First-principles data

α-cristobalite SiO2(101) with 4.9 single silanols per nm², band of the Si-O stretch of OH bonded to Si (mixed with the motion of the slab's own bonds; bend of OH bonded to Si; 5 modes per cell) at the reacting site before the step Ta-O-H* + HfCl4 → Ta-O-HfCl3* + HCl (earlier: TaCl5 binds at O-H and loses Cl as HCl, then H2O replaces the grafted group's Cl with OH, releasing HCl (four times)), 1.6 nm² cell by rev-vdW-DF2 (remark: such values missed their lab check in r2SCAN+rVV10) → mean harmonic wavenumber weighted by IR intensity 916 1/cm